First-principles data

r²SCAN predicts that monoclinic Ca$_{3}$Zn$_{3}$Al (C2/m) has an elastic stiffness C44 of 29.0 GPa, an elastic stiffness C55 of 21.7 GPa, an elastic stiffness C66 of 31.6 GPa, an elastic stiffness C15 of -1.9 GPa, an elastic stiffness C25 of 2.8 GPa and an elastic stiffness C35 of -0.6 GPa. r2SCAN+U gives monoclinic CoMnP$_{4}$O$_{12}$ (C2/c) an elastic stiffness C46 of -6.8 GPa. r²SCAN predicts that tetragonal Ta$_{4}$N$_{5}$ (I4/m) has an elastic stiffness C16 of -55.8 GPa. r2SCAN+rVV10 gives monoclinic C$_{6}$H$_{11}$Cl$_{13}$N$_{2}$Zn$_{6}$ (C2) an elastic stiffness C46 of -0.1 GPa. r²SCAN gives cubic NbFe$_{4}$Rh (F$\bar{4}$3m) an elastic stiffness C11 of 279 GPa, an elastic stiffness C12 of 143 GPa and an elastic stiffness C44 of 102 GPa. r²SCAN gives rhombohedral Sr$_{2}$PdAl$_{3}$ (R$\bar{3}$m) an elastic stiffness C11 of 111 GPa, an elastic stiffness C12 of 32.9 GPa, an elastic stiffness C13 of 36.9 GPa, an elastic stiffness C33 of 111 GPa, an elastic stiffness C44 of 38.8 GPa and an elastic stiffness C14 of 2.4 GPa. r2SCAN+rVV10 predicts that InSbS (C2/m) has an elastic stiffness C44 of 20.3 GPa, an elastic stiffness C55 of 7.8 GPa, an elastic stiffness C66 of 5.9 GPa, an elastic stiffness C15 of -0.1 GPa, an elastic stiffness C25 of 5.1 GPa and an elastic stiffness C35 of -3.8 GPa. r²SCAN predicts that orthorhombic ScZrPt$_{4}$Si$_{2}$ (Amm2) has an elastic stiffness C11 of 413 GPa, an elastic stiffness C12 of 152 GPa, an elastic stiffness C13 of 109 GPa, an elastic stiffness C22 of 288 GPa, an elastic stiffness C23 of 155 GPa and an elastic stiffness C33 of 303 GPa. r2SCAN+U predicts that rhombohedral CaMnO$_{2}$ (R$\bar{3}$m) has an elastic stiffness C11 of 231 GPa, an elastic stiffness C12 of 99.8 GPa, an elastic stiffness C13 of 81.7 GPa, an elastic stiffness C33 of 238 GPa, an elastic stiffness C44 of 65.4 GPa and an elastic stiffness C14 of -15.8 GPa. r2SCAN+rVV10 gives orthorhombic NdTe$_{3}$ (neodymium tritelluride) (Cmcm) an elastic stiffness C11 of 102 GPa, an elastic stiffness C12 of 13.6 GPa, an elastic stiffness C13 of 62.8 GPa, an elastic stiffness C22 of 57.1 GPa, an elastic stiffness C23 of 13.2 GPa and an elastic stiffness C33 of 103 GPa. r²SCAN gives La2WO6 (C2/c) an elastic stiffness C11 of 164 GPa, an elastic stiffness C12 of 63.3 GPa, an elastic stiffness C13 of 79.2 GPa, an elastic stiffness C22 of 173 GPa, an elastic stiffness C23 of 75.4 GPa and an elastic stiffness C33 of 200 GPa. r²SCAN predicts that hexagonal Fe$_{2}$Ni$_{7}$ (P$\bar{6}$2m) has an elastic stiffness C11 of 354 GPa, an elastic stiffness C12 of 161 GPa, an elastic stiffness C13 of 114 GPa, an elastic stiffness C33 of 386 GPa and an elastic stiffness C44 of 50.0 GPa. r²SCAN predicts that orthorhombic Zr$_{2}$Co$_{2}$Al (Immm) has an elastic stiffness C11 of 220 GPa, an elastic stiffness C12 of 98.2 GPa, an elastic stiffness C13 of 129 GPa, an elastic stiffness C22 of 258 GPa, an elastic stiffness C23 of 61.3 GPa and an elastic stiffness C33 of 213 GPa. r²SCAN predicts that Fe2Pd8In (C2/m) has an elastic stiffness C11 of 253 GPa, an elastic stiffness C12 of 147 GPa, an elastic stiffness C13 of 113 GPa, an elastic stiffness C22 of 209 GPa, an elastic stiffness C23 of 144 GPa and an elastic stiffness C33 of 249 GPa. r²SCAN predicts that orthorhombic Sc$_{2}$CoNiAl (Imm2) has an elastic stiffness C44 of 25.4 GPa, an elastic stiffness C55 of 68.1 GPa and an elastic stiffness C66 of 47.1 GPa. r²SCAN predicts that tetragonal SrAg$_{2}$Ga$_{2}$ (P4/nmm) has an elastic stiffness C11 of 92.1 GPa, an elastic stiffness C12 of 31.1 GPa, an elastic stiffness C13 of 57.9 GPa, an elastic stiffness C33 of 83.1 GPa, an elastic stiffness C44 of 26.4 GPa and an elastic stiffness C66 of 17.7 GPa. r²SCAN gives tetragonal LaSc$_{3}$Zn$_{4}$ (P4/mmm) an elastic stiffness C11 of 138 GPa, an elastic stiffness C12 of 16.3 GPa, an elastic stiffness C13 of 52.6 GPa, an elastic stiffness C33 of 102 GPa, an elastic stiffness C44 of 41.8 GPa and an elastic stiffness C66 of 18.4 GPa. r²SCAN predicts that monoclinic CeCuSe$_{2}$ (P2$_{1}$/c) has an elastic stiffness C44 of 37.4 GPa, an elastic stiffness C55 of 30.4 GPa, an elastic stiffness C66 of 41.1 GPa, an elastic stiffness C15 of 3.9 GPa, an elastic stiffness C25 of -2.6 GPa and an elastic stiffness C35 of -0.8 GPa. r²SCAN gives orthorhombic BaAg$_{2}$SnS$_{4}$ (I222) an elastic stiffness C11 of 93.5 GPa, an elastic stiffness C12 of 36.4 GPa, an elastic stiffness C13 of 28.5 GPa, an elastic stiffness C22 of 46.6 GPa, an elastic stiffness C23 of 23.0 GPa and an elastic stiffness C33 of 50.4 GPa. r²SCAN gives monoclinic Mo$_{2}$Rh$_{5}$Pt$_{5}$ (C2/m) an elastic stiffness C11 of 412 GPa, an elastic stiffness C12 of 215 GPa, an elastic stiffness C13 of 202 GPa, an elastic stiffness C22 of 433 GPa, an elastic stiffness C23 of 217 GPa and an elastic stiffness C33 of 408 GPa. r2SCAN+U gives orthorhombic ZnNiPdO$_{4}$ (Imma) an elastic stiffness C44 of 78.5 GPa, an elastic stiffness C55 of 66.1 GPa and an elastic stiffness C66 of 45.8 GPa. r²SCAN gives orthorhombic Sc$_{6}$IrIn$_{5}$ (Immm) an elastic stiffness C11 of 122 GPa, an elastic stiffness C12 of 77.7 GPa, an elastic stiffness C13 of 34.4 GPa, an elastic stiffness C22 of 101 GPa, an elastic stiffness C23 of 65.4 GPa and an elastic stiffness C33 of 126 GPa. r²SCAN gives cubic CaAu$_{4}$Sn (F$\bar{4}$3m) an elastic stiffness C11 of 126 GPa, an elastic stiffness C12 of 88.0 GPa and an elastic stiffness C44 of 36.5 GPa. r2SCAN+U predicts that CaCr4(PO4)4 (P1) has an elastic stiffness C44 of 40.1 GPa, an elastic stiffness C55 of 48.4 GPa, an elastic stiffness C66 of 32.1 GPa, an elastic stiffness C14 of 0.4 GPa, an elastic stiffness C15 of -33.1 GPa and an elastic stiffness C16 of 2.9 GPa.